Relaxed structures from a DFT study of HCOO adsorbed on Ru(0001) precovered with 5.9 Cl per nm²

They can include metastable forms and reference structures, such as a clean host or a free molecule. Learned potentials proposed many of the starting structures, and made any amorphous part.

A slab (CCl6HO2Ru64), relaxed in rev-vdW-DF2 with the first 32 atoms held:
74
Lattice="10.8425 0 0 -5.4212 9.3898 0 0 0 22.5" pbc="T T F"
Ru 0 1.565 6
Ru 2.711 1.565 6
Ru 5.421 1.565 6
Ru 8.132 1.565 6
Ru -1.355 3.912 6
Ru 1.355 3.912 6
Ru 4.066 3.912 6
Ru 6.777 3.912 6
Ru -2.711 6.26 6
Ru 0 6.26 6
Ru 2.711 6.26 6
Ru 5.421 6.26 6
Ru -4.066 8.607 6
Ru -1.355 8.607 6
Ru 1.355 8.607 6
Ru 4.066 8.607 6
Ru 1.355 0.783 8.138
Ru 4.066 0.783 8.138
Ru 6.777 0.783 8.138
Ru 9.487 0.783 8.138
Ru 0 3.13 8.138
Ru 2.711 3.13 8.138
Ru 5.421 3.13 8.138
Ru 8.132 3.13 8.138
Ru -1.355 5.477 8.138
Ru 1.355 5.477 8.138
Ru 4.066 5.477 8.138
Ru 6.777 5.477 8.138
Ru -2.711 7.825 8.138
Ru 0 7.825 8.138
Ru 2.711 7.825 8.138
Ru 5.421 7.825 8.138
Ru 0 1.569 10.271
Ru 2.712 1.574 10.264
Ru 5.431 1.563 10.265
Ru 8.142 1.55 10.28
Ru -1.339 3.919 10.269
Ru 1.371 3.908 10.276
Ru 4.07 3.91 10.282
Ru 6.77 3.912 10.272
Ru -2.71 6.252 10.262
Ru -0.003 6.257 10.267
Ru 2.717 6.253 10.274
Ru 5.424 6.257 10.275
Ru -4.069 8.599 10.265
Ru -1.346 8.608 10.264
Ru 1.357 8.603 10.278
Ru 4.07 8.606 10.275
Ru 1.381 0.776 12.307
Ru 4.05 0.775 12.307
Ru 6.746 0.798 12.335
Ru -0.004 3.131 12.318
Ru 2.72 3.146 12.346
Ru 5.438 3.087 12.323
Ru 8.164 3.125 12.294
Ru 4.074 5.446 12.34
Ru -1.398 5.499 12.33
Ru 1.32 5.503 12.316
Ru 6.802 5.489 12.324
Ru -2.713 7.838 12.307
Ru 0.016 7.801 12.326
Ru 2.728 7.829 12.329
Ru 5.414 7.822 12.322
Ru 9.508 0.778 12.36
Cl 2.675 0.053 14.262
Cl -1.216 2.515 14.305
Cl 4.191 8.4 14.314
Cl 6.102 1.962 14.385
O 2.789 3.325 14.434
O 4.012 5.235 14.43
Cl -2.769 5.653 14.378
Cl 0.908 6.8 14.356
C 3.396 4.284 14.998
H 3.39 4.29 16.103

A slab (CCl6HO2Ru64), relaxed in rev-vdW-DF2 with the first 32 atoms held:
74
Lattice="10.8425 0 0 -5.4212 9.3898 0 0 0 22.5" pbc="T T F"
Ru 0 1.565 6
Ru 2.711 1.565 6
Ru 5.421 1.565 6
Ru 8.132 1.565 6
Ru -1.355 3.912 6
Ru 1.355 3.912 6
Ru 4.066 3.912 6
Ru 6.777 3.912 6
Ru -2.711 6.26 6
Ru 0 6.26 6
Ru 2.711 6.26 6
Ru 5.421 6.26 6
Ru -4.066 8.607 6
Ru -1.355 8.607 6
Ru 1.355 8.607 6
Ru 4.066 8.607 6
Ru 1.355 0.783 8.138
Ru 4.066 0.783 8.138
Ru 6.777 0.783 8.138
Ru 9.487 0.783 8.138
Ru 0 3.13 8.138
Ru 2.711 3.13 8.138
Ru 5.421 3.13 8.138
Ru 8.132 3.13 8.138
Ru -1.355 5.477 8.138
Ru 1.355 5.477 8.138
Ru 4.066 5.477 8.138
Ru 6.777 5.477 8.138
Ru -2.711 7.825 8.138
Ru 0 7.825 8.138
Ru 2.711 7.825 8.138
Ru 5.421 7.825 8.138
Ru 0 1.57 10.271
Ru 2.712 1.574 10.264
Ru 5.431 1.563 10.265
Ru 8.142 1.551 10.28
Ru -1.339 3.919 10.269
Ru 1.371 3.908 10.276
Ru 4.07 3.91 10.282
Ru 6.77 3.912 10.272
Ru -2.71 6.252 10.262
Ru -0.003 6.257 10.267
Ru 2.717 6.254 10.274
Ru 5.424 6.257 10.275
Ru -4.069 8.6 10.265
Ru -1.346 8.609 10.264
Ru 1.358 8.603 10.278
Ru 4.07 8.607 10.275
Ru 1.382 0.776 12.306
Ru 4.05 0.775 12.307
Ru 6.746 0.799 12.335
Ru -0.003 3.132 12.318
Ru 2.72 3.147 12.346
Ru 5.439 3.087 12.323
Ru 8.164 3.126 12.294
Ru 4.075 5.446 12.341
Ru -1.397 5.499 12.329
Ru 1.321 5.504 12.315
Ru 6.802 5.489 12.324
Ru -2.713 7.838 12.307
Ru 0.017 7.802 12.325
Ru 2.728 7.829 12.33
Ru 5.415 7.822 12.321
Ru 9.509 0.778 12.36
Cl 2.676 0.059 14.263
Cl -1.219 2.522 14.304
Cl 4.201 8.406 14.315
Cl 6.104 1.963 14.385
O 2.786 3.328 14.434
O 4.015 5.234 14.431
Cl -2.763 5.671 14.376
Cl 0.927 6.812 14.352
C 3.397 4.285 14.998
H 3.391 4.291 16.103

A slab (CCl6HO2Ru64), relaxed in rev-vdW-DF2 with the first 32 atoms held:
74
Lattice="10.8425 0 0 -5.4212 9.3898 0 0 0 22.5" pbc="T T F"
Ru 0 1.565 6
Ru 2.711 1.565 6
Ru 5.421 1.565 6
Ru 8.132 1.565 6
Ru -1.355 3.912 6
Ru 1.355 3.912 6
Ru 4.066 3.912 6
Ru 6.777 3.912 6
Ru -2.711 6.26 6
Ru 0 6.26 6
Ru 2.711 6.26 6
Ru 5.421 6.26 6
Ru -4.066 8.607 6
Ru -1.355 8.607 6
Ru 1.355 8.607 6
Ru 4.066 8.607 6
Ru 1.355 0.783 8.138
Ru 4.066 0.783 8.138
Ru 6.777 0.783 8.138
Ru 9.487 0.783 8.138
Ru 0 3.13 8.138
Ru 2.711 3.13 8.138
Ru 5.421 3.13 8.138
Ru 8.132 3.13 8.138
Ru -1.355 5.477 8.138
Ru 1.355 5.477 8.138
Ru 4.066 5.477 8.138
Ru 6.777 5.477 8.138
Ru -2.711 7.825 8.138
Ru 0 7.825 8.138
Ru 2.711 7.825 8.138
Ru 5.421 7.825 8.138
Ru 5.431 1.547 10.276
Ru 0 1.571 10.265
Ru 2.718 1.563 10.266
Ru 8.133 1.569 10.276
Ru -1.347 3.906 10.277
Ru 1.36 3.908 10.264
Ru 4.061 3.915 10.277
Ru 6.791 3.921 10.273
Ru 5.424 6.249 10.281
Ru -2.714 6.252 10.27
Ru 0.006 6.263 10.276
Ru 2.72 6.254 10.277
Ru -4.062 8.607 10.255
Ru -1.348 8.603 10.275
Ru 1.361 8.604 10.278
Ru 4.064 8.599 10.261
Ru 1.342 0.77 12.307
Ru 4.04 0.802 12.327
Ru 9.514 0.778 12.312
Ru 2.72 3.088 12.328
Ru 5.455 3.12 12.293
Ru 8.125 3.132 12.328
Ru 0.02 3.155 12.333
Ru 1.355 5.427 12.321
Ru -1.379 5.494 12.32
Ru 4.074 5.48 12.344
Ru -2.7 7.816 12.306
Ru 2.704 7.817 12.315
Ru 5.418 7.853 12.295
Ru 6.794 0.777 12.356
Ru 6.745 5.497 12.352
Ru 0.002 7.834 12.361
Cl 6.871 2.486 14.293
Cl -1.613 7.05 14.299
Cl 5.39 9.364 14.264
Cl 3.406 1.916 14.384
Cl 0.595 4.333 14.378
O 4.23 5.494 14.433
O 6.495 5.589 14.438
Cl 1.618 8.335 14.367
C 5.362 5.538 15.001
H 5.358 5.534 16.106

A slab (CCl6HO2Ru64), relaxed in rev-vdW-DF2 with the first 32 atoms held:
74
Lattice="10.8425 0 0 -5.4212 9.3898 0 0 0 22.5" pbc="T T F"
Ru 0 1.565 6
Ru 2.711 1.565 6
Ru 5.421 1.565 6
Ru 8.132 1.565 6
Ru -1.355 3.912 6
Ru 1.355 3.912 6
Ru 4.066 3.912 6
Ru 6.777 3.912 6
Ru -2.711 6.26 6
Ru 0 6.26 6
Ru 2.711 6.26 6
Ru 5.421 6.26 6
Ru -4.066 8.607 6
Ru -1.355 8.607 6
Ru 1.355 8.607 6
Ru 4.066 8.607 6
Ru 1.355 0.783 8.138
Ru 4.066 0.783 8.138
Ru 6.777 0.783 8.138
Ru 9.487 0.783 8.138
Ru 0 3.13 8.138
Ru 2.711 3.13 8.138
Ru 5.421 3.13 8.138
Ru 8.132 3.13 8.138
Ru -1.355 5.477 8.138
Ru 1.355 5.477 8.138
Ru 4.066 5.477 8.138
Ru 6.777 5.477 8.138
Ru -2.711 7.825 8.138
Ru 0 7.825 8.138
Ru 2.711 7.825 8.138
Ru 5.421 7.825 8.138
Ru 0.016 1.566 10.28
Ru 2.707 1.557 10.274
Ru 5.417 1.564 10.28
Ru 8.12 1.576 10.268
Ru -1.346 3.905 10.267
Ru 1.357 3.911 10.275
Ru 4.077 3.908 10.28
Ru 6.779 3.908 10.279
Ru -2.708 6.262 10.258
Ru 0.01 6.253 10.261
Ru 2.71 6.252 10.27
Ru 5.425 6.258 10.273
Ru -4.069 8.607 10.279
Ru -1.349 8.609 10.26
Ru 1.355 8.608 10.27
Ru 4.073 8.593 10.269
Ru 4.059 0.796 12.323
Ru 6.788 0.77 12.324
Ru 9.46 0.772 12.284
Ru -0.017 3.131 12.334
Ru 2.713 3.091 12.324
Ru 8.175 3.149 12.335
Ru -1.344 5.494 12.305
Ru 1.379 5.479 12.33
Ru 4.032 5.497 12.336
Ru 6.767 5.463 12.31
Ru -2.684 7.818 12.303
Ru -0.022 7.819 12.314
Ru 2.7 7.841 12.314
Ru 5.435 7.82 12.342
Ru 1.336 0.753 12.353
Ru 5.452 3.143 12.368
Cl 8.047 0.002 14.271
Cl 3.847 2.107 14.319
Cl -1.359 7.115 14.267
O 1.175 0.566 14.438
Cl -1.272 3.207 14.386
Cl 6.169 4.587 14.42
Cl 2.619 5.553 14.387
O 5.545 7.947 14.43
C -4.785 8.957 14.999
H -4.809 8.965 16.104
